{"formula": "orthorhombic SrMg2Au3", "sg": "Cmcm", "xc": "r²SCAN", "density [g/cm³]": 8.83}
{"formula": "cubic ScRuRhIn", "sg": "F-43m", "xc": "r²SCAN", "states at the Fermi level [per eV per atom]": 0.63}
{"formula": "orthorhombic VFe4Rh", "sg": "Cmmm", "xc": "r²SCAN", "interband ε2 (3 eV)": 25, "interband ε2 (5 eV)": 6.7}
{"formula": "rhombohedral Pu7PBr12", "sg": "R-3", "xc": "r2SCAN+U", "band centre from the Fermi level (filled shells, Br 4p) [eV]": -4.91}